We ran r2SCAN on Cl substituting for Si at the Σ3 (112)[1-10] symmetric tilt grain boundary in fluorite CoSi2 (substituting on the most open Si site, one solute atom per 1.04 nm²) (remark: not checked against measurements) and found that its energy of the segregated solute minus that of the solute on a substitutional site in bulk CoSi2 is -1.17 eV.
We ran r2SCAN on substitutional P on the Si site at the Si-terminated CoSi2(111)/N-terminated WC-type TaN(0001) coincidence interface (solute on the most open Si site, one per 0.86 nm², 7:12 cell match, 10.9° rotation, TaN strain -2.2% and -2.2%) (remark: not checked against measurements; an idealized interface, with no sites tried inside the TaN; a lower structure may exist; the clean interface may be only metastable) and found that its energy of the segregated solute minus that of the solute on a substitutional site in bulk CoSi2 is 0.05 eV.